Computed values

Formula & Method & Remark & Result \\
\hline
amorphous In63Al37 oxide & r²SCAN+rVV10 & a learned potential made the glass & mass density 5.651 g/cc; elastic modulus (E) 117 GPa; ⟨CN_cation⟩ 5.19; mean bond length ⟨d⟩ 2.040 angstrom; formation energy -2.30 eV atom⁻¹ \\
amorphous Si51H49 at 1.801 g/cm³ & r²SCAN with HSE06's shift & a learned potential made the glass; this method failed a lab check: refractive index & refractive index at 633 nm 2.851 \\
amorphous 75.4In2O3·24.6HfO2 & r²SCAN+rVV10 & a learned potential made the glass & mass density 7.363 g/cc; elastic modulus (E) 122 GPa; ⟨CN_cation⟩ 5.76; mean bond length ⟨d⟩ 2.153 angstrom; formation energy -2.09 eV atom⁻¹ \\
amorphous Zn58Ge22In14Sn6 oxide & r²SCAN+rVV10 & a learned potential made the glass & mass density 5.550 g/cc; elastic modulus (E) 92.7 GPa; ⟨CN_cation⟩ 4.60; mean bond length ⟨d⟩ 1.985 angstrom; formation energy -1.67 eV atom⁻¹ \\
amorphous As45Se35S20 & r2SCAN meta-GGA & a learned potential made the glass & dielectric constant κ (static) 10.7 \\
amorphous Si70Al30 oxynitride with 32% N & r²SCAN+rVV10 & a learned potential made the glass & mass density 2.780 g/cc; elastic modulus (E) 143 GPa; ⟨CN_cation⟩ 4.09; mean bond length ⟨d⟩ 1.718 angstrom; formation energy -2.33 eV atom⁻¹ \\
amorphous 52.6ZnO·30.4GeO2·10.5In2O3·6.4Ga2O3 & r²SCAN with HSE06's shift & a learned potential made the glass & refractive index at 633 nm 1.951 \\
a-Ge45Sb20S35 & r²SCAN+rVV10 & a learned potential made the glass & mass density 4.467 g/cc; elastic modulus (E) 40.0 GPa; average atomic coordination 3.14; mean bond length ⟨d⟩ 2.485 angstrom; formation energy -0.0554 eV atom⁻¹ \\